With rev-vdW-DF2, we obtain for inward diffusion of H at the Pd(111) surface (the most weakly bound atom of an adsorbed layer of 15.1 H atoms/nm² (9 per cell), with the others left on the surface, from its most stable site on the surface to that up to 2.15 Å deep) (remark: not checked against measurements) a ZPE-uncorrected overall barrier of 0.49 eV, a ZPE correction to the activation energy of 0.01 eV and an attempt frequency at 300 °C of 9.1e+12 s⁻¹.
With rev-vdW-DF2//r2SCAN+rVV10, we obtain for the ligand transfer F* + Ga(CH3)3 → CH3* + GaF(CH3)2, which hands CH3 to a top Al atom (originally bonded to 6 F) on α-AlF3(01-12) at its sixfold site (1.92 nm² cell) (remark: r2SCAN+rVV10 missed its lab check on barriers; a higher saddle may lie on the way; a more strongly bound state lies off this path; the barrier may be largely the molecule's release from another site; the saddle may be that of another motion) an overall activation barrier including product desorption (maximum energy increase from any state to a subsequent one) of 2.03 eV.
With RPBE on rescaled rev-vdW-DF2 geometries, we obtain for outward diffusion of N at the Mo(111) surface (the most weakly bound atom of an adsorbed layer of 9.7 N atoms/nm² (5 per cell), with the others left on the surface, from its most stable site 2.15 to 4.3 Å deep to that up to 2.15 Å deep) (remark: not checked against measurements; the layer reconstructs the surface, and other reconstructions may be lower; a whole plane shifted sideways, so it may depend on the slab's size; the saddle leads to a state with another adatom moved) a ZPE-uncorrected overall barrier of 0.81 eV.
With ωB97M-V//r2SCAN+rVV10, we obtain for the ligand transfer F* + Sn(acac)2 → acac* + SnF(acac), which hands acac to a top Al atom (originally bonded to 2 O and 2 F) on fluorine-passivated α-Al₂O₃(0001) with 10.2 fluorine atoms per nm² (1.37 nm² cell) (remark: r2SCAN+rVV10 missed its lab check on barriers; a lower path may exist; a more strongly bound state lies off this path; the saddle covers only part of the step; the saddle may be that of another motion; the starting site has a lower form) an overall activation barrier including product desorption (maximum energy increase from any state to a subsequent one) of 1.07 eV.
Calculations on diffusion of subsurface O toward the Co/Si-terminated CoSi₂(110) surface (the most weakly bound atom of an adsorbed layer of 4.9 O atoms/nm² (4 per cell), with the others left on the surface, from its most stable site up to 2.15 Å deep to that on the surface) with BEEF-vdW on rescaled rev-vdW-DF2 geometries (remark: not checked against measurements; a whole plane shifted sideways, so it may depend on the slab's size) yield a ZPE-uncorrected overall barrier of 0.65 eV.
With HSE06-D3(BJ)//r2SCAN+rVV10, we obtain for the ligand transfer F* + BF2Cl → Cl* + BF3, which hands Cl to a top Li atom (originally bonded to 5 F) on (100) surface of LiF (1.18 nm² cell) (remark: r2SCAN+rVV10 missed its lab check on barriers; a lower path may exist; the product has a lower form; the saddle may be that of another motion) an overall activation barrier including product desorption (maximum energy increase from any state to a subsequent one) of 2.20 eV.
Calculations on inward diffusive transport of boron at the aluminum termination of θ-CuAl₂(001) (1.4 B atoms/nm², from its most stable site up to 2.15 Å deep to that 2.15 to 5 Å deep) with r2SCAN+rVV10 on rescaled rev-vdW-DF2 geometries (remark: not checked against measurements) yield a ZPE-uncorrected overall barrier of 0.38 eV.
With rev-vdW-DF2, we obtain for diffusion of subsurface Cl toward the Rh(110) surface (1.6 Cl atoms/nm², from its most stable site 2.15 to 4.3 Å deep to that on the surface) (remark: not checked against measurements; metastable, as a structure with a displaced host atom lies over 1 eV lower; a lower route may have been missed) a ZPE-uncorrected overall barrier of 0.25 eV, a ZPE correction to the activation energy of -0.03 eV and an attempt frequency at 300 °C of 8e+12 s⁻¹.
With HSE06-D3(BJ)//r2SCAN+rVV10, we obtain for the etch step *ZnF2 + *O + HF(g) + H2O(g) → *ZnF2-F + *O-H + H2O(g), where F is shared with Zn and Zn (HF splitting its H-F bond over ZnF2 and O, with H2O as the proton's relay) on fluorinated wurtzite ZnO(0001), with 5.6 bridging F per nm² (1.08 nm² cell) (remark: not checked against measurements; a higher saddle may lie on the way; other bonds change too; the barrier may be largely the molecule's release from another site; the polar slab has an unscreened field) an overall activation barrier including product desorption (maximum energy increase from any state to a subsequent one) of 1.39 eV.
Calculations on the reaction Si-H* + FeCp2 → Si-Fe(C5H5)* + CpH (ligand exchange on a hydrogen-ended surface) on 2×1-reconstructed Si(100) with each dimer atom terminated by one H (1.18 nm² cell) with r2SCAN+rVV10 (remark: not checked against measurements; a spin crossing wasn't calculated; its electronic state is in doubt) yield an effective energy barrier including the desorption step (largest climb from any state to any later state) of 2.20 eV.
Calculations on diffusion of subsurface F toward the Al/Ir-terminated IrAl(110) surface (the most weakly bound atom of an adsorbed layer of 5.9 F atoms/nm² (3 per cell), with the others left on the surface, from its most stable site up to 2.15 Å deep to that on the surface) with r2SCAN+rVV10 on rescaled rev-vdW-DF2 geometries (remark: not checked against measurements; a whole plane shifted sideways, so it may depend on the slab's size; the saddle leads to a state with another adatom moved) yield a ZPE-uncorrected overall barrier of 0.08 eV.
Calculations on the etch step *Al + *OH + HCl(g) → *Al-Cl + H2O(g) (HCl turning OH into H2O) on AlN(0001) with 75% of the top-layer Al atoms terminated by OH and 25% by H₂O (1.00 nm² cell) with rev-vdW-DF2//r2SCAN+rVV10 (remark: not checked against measurements; a higher saddle may lie on the way; includes a rearrangement after desorption; other bonds change too; the polar slab has an unscreened field; the saddle covers only a later part of the step; the saddle may be that of another motion; the surface is metastable, as it has a lower form) yield an overall Ea (max. rise from any state to a later one, incl. desorption) of 0.54 eV.
With RPBE//r2SCAN+rVV10, we obtain for the etch step *Ru + *Cl → RuCl(g) (the Ru is an adatom, and takes Cl from the terrace) on Cl-covered RuAl(110) (1.0 Cl/nm² on the terrace) (1.00 nm² cell) (remark: not checked against measurements; its electronic state is in doubt; r2SCAN+rVV10's magnetism here may be an artefact; the open-shell product is less sure) an overall activation barrier including product desorption (maximum energy increase from any state to a subsequent one) of 4.65 eV.
Calculations on diffusion of subsurface B toward the Ni/Si-terminated NiSi(010) surface (axes b < a < c, 1.7 B atoms/nm², from its most stable site up to 2.15 Å deep to that on the surface) with rev-vdW-DF2 (remark: not checked against measurements; a host atom moved far off its site; metastable, as a structure with a displaced host atom lies over 1 eV lower) yield a ZPE-uncorrected overall barrier of 0.42 eV, a ZPE correction to the activation energy of -0.04 eV and an attempt frequency at 300 °C of 1.1e+13 s⁻¹.
Calculations on the etch step (*Ge)SiBr3 + H(g) → *Ge• + SiHBr3(g) (H• breaking the last Si-Ge back bond, from the Si side) on Ge(111), with one H on each top Ge atom (1.25 nm² cell) with rev-vdW-DF2//r2SCAN+rVV10 (remark: r2SCAN+rVV10 missed its lab check on barriers; no saddle was found; semilocal DFT tends to lower or remove radicals' barriers) yield an overall activation barrier including product desorption (maximum energy increase from any state to a subsequent one) of 0.35 eV.
With ωB97M-V//r2SCAN+rVV10, we obtain for the etch step *Zn + *SH + HF(g) + HF(g) → *Zn-F + HF(g) + H2S(g) (HF turning SH into H2S, with a second HF as the proton's relay) on zinc-blende ZnS(110), one H₂S per outermost Zn, one in three present as SH + H (1.22 nm² cell) (remark: not checked against measurements; a better way to the gas may need less; a lower path may exist; other bonds change too; the products lie above the transition state; the reference surface relaxed to a lower form; the saddle covers only part of the step) an overall activation barrier including product desorption (maximum energy increase from any state to a subsequent one) of 1.78 eV.
Calculations on the ligand transfer F* + SiHCl3 → Cl* + SiHFCl2, which hands Cl to a top La atom (originally bonded to 9 F) on (0001) surface of LaF₃ (1.33 nm² cell) with rev-vdW-DF2//r2SCAN+rVV10 (remark: r2SCAN+rVV10 missed its lab check on barriers; a higher saddle may lie on the way; a more strongly bound state lies off this path; other bonds change too) yield an overall activation barrier including product desorption (maximum energy increase from any state to a subsequent one) of 0.35 eV.
Calculations on inward diffusion of H at the Ru(10-11) surface (1.5 H atoms/nm², from its most stable site up to 2.15 Å deep to that 2.15 to 4.3 Å deep) with BEEF-vdW on rescaled rev-vdW-DF2 geometries (remark: the same calculation in rev-vdW-DF2 missed its lab check) yield a ZPE-uncorrected overall barrier of 0.37 eV.
With RPBE on rescaled rev-vdW-DF2 geometries, we obtain for inward diffusion of O at the Al-terminated γ-TiAl(110) surface (indices of the four-atom cell, the most weakly bound atom of an adsorbed layer of 10.2 O atoms/nm² (7 per cell), with the others left on the surface, from its most stable site on the surface to that up to 2.15 Å deep) (remark: not checked against measurements; the saddle leads to a state with another adatom moved) a ZPE-uncorrected overall barrier of 0.87 eV.
Calculations on the etch step *AsH2 + *AsH → *As + AsH3(g) (AsH3 forming from AsH2 and a neighbouring AsH; once the site has reacted with 3 HCl) on bare GaAs(110) (1.35 nm² cell) with r2SCAN+rVV10 (remark: not checked against measurements; a better way to the gas may need less; the initial surface may have a lower form) yield an overall Ea (max. rise from any state to a later one, incl. desorption) of 1.91 eV.
Calculations on the etch step (*CH2)(*O)2SiF + HF(g) + NH3(g) → (*CH2)(*O)SiF2 + *OH + NH3(g) (HF breaking the Si-O back bond, with NH3 as the proton's relay; CH2 in place of one of the site's O neighbours) on OH-terminated SiO₂(101) (α-cristobalite, single silanols, 4.9 OH nm⁻²) (1.63 nm² cell) with rev-vdW-DF2//r2SCAN+rVV10 (remark: r2SCAN+rVV10 missed its lab check on barriers; a better way to the gas may need less; a higher saddle may lie on the way; a proton is already shared or passed in the adsorbed state) yield an overall Ea (max. rise from any state to a later one, incl. desorption) of 2.05 eV.
With r2SCAN+rVV10 on rescaled rev-vdW-DF2 geometries, we obtain for inward diffusion of S at the Si-terminated C49-TiSi₂(021) surface (axes a < c < b, 1.2 S atoms/nm², from its most stable site up to 2.37 Å deep to that 2.37 to 4.73 Å deep) (remark: not checked against measurements; the real surface would probably be partly covered by its own adatoms; a host atom moved far off its site; metastable, as a structure with a displaced host atom lies over 1 eV lower) a ZPE-uncorrected overall barrier of 3.14 eV.
Calculations on the reaction O-H* + O-Ta(NMe2)4* → (O)2Ta(NMe2)3* + HNMe2 (later ligand exchange; following O-H* + Ta(NMe2)5 → O-Ta(NMe2)4* + HNMe2; the grafted Ta is bonded to two O of the surface) on hydroxylated monoclinic ZrO₂(001) surface bearing 7.5 bridging OH per nm² (1.07 nm² cell) with rev-vdW-DF2//r2SCAN+rVV10 (remark: r2SCAN+rVV10 missed its lab check on barriers; other bonds change too) yield an overall Ea (max. rise from any state to a later state, incl. desorption) of 0.53 eV.
Calculations on the ligand transfer F* + BCl3 → Cl* + BFCl2, which hands Cl to a top Ba atom (originally bonded to 7 F) on (111) surface of BaF₂ (1.48 nm² cell) with HSE06-D3(BJ)//r2SCAN+rVV10 (remark: r2SCAN+rVV10 missed its lab check on barriers; a lower path may exist; a more strongly bound state lies off this path; the saddle may be that of another motion) yield an overall activation barrier including product desorption (maximum energy increase from any state to a subsequent one) of 0.79 eV.